Zn3Ni4Mn2 (C2/m, #12), (001) slab, 14.7 Å thick / PBEsol / work function: 4.4 eV
MgHg2Zn3Te6 (P3m1), Cd substituting for Hg (site 2 of 2), 1 in 8 / r²SCAN / lattice constant a: 4.458 Å / lattice constant c: 22.10 Å / mean distance from the doped site to its 4 nearest neighbours: 2.801 Å / change in volume per atom: -0.010 %